{"compound": "PtIr3GeSi3", "space_group": "Pm", "system": "+1.6% uniaxial strain along [010]", "method": "DFT (PBEsol)", "unit cell dimension a [Å]": 5.474, "b-axis lattice constant [Å]": 3.509, "c [Å]": 6.126, "ρ [g/cm³]": 13.11, "average nearest-neighbour interatomic distance [Å]": 2.418, "minimum distance from Si to its nearest neighbors [Å]": 2.392}
{"compound": "FeMnPd", "space_group": "Fmm2", "method": "DFT (PBE)", "volume [Å3/atom]": 13.0}